Calculated properties

compound	space group	method	lowest optical phonon frequency at Γ (imaginary shown as negative) [cm⁻¹]
Zn3Mg2O5	Imm2, no. 44	MACE-MPA-0 (machine-learned potential)	83.36